- 4H-SiC (space group P63mc), Mg on Si's site next to Mg on Si's site, on the hexagonal site of Si and the quasi-cubic site of Si, net spin 3 μB at charge -1 and 2 μB at charge -2, in a metastable form at charge -2: HISS (remark: the spin is unsure; the pair isn't bound at some charges) offset ΔQ of the potential energy curve minima for charge states -1 and -2 0.87 amu^½ Å, largest atom displacement on changing charge state, -1/-2 0.09 Å